First-principles data

Formula & Space group & Case & Method & Remark & Substitution energy [eV] \\
\hline
Al$_2$Cu$_2$STe$_3$ & C2 & chlorine substitutional on sulfur, 1 in 4 & DFT-LDA & doubtful: it includes the strain energy of another functional's geometry & 1.84 \\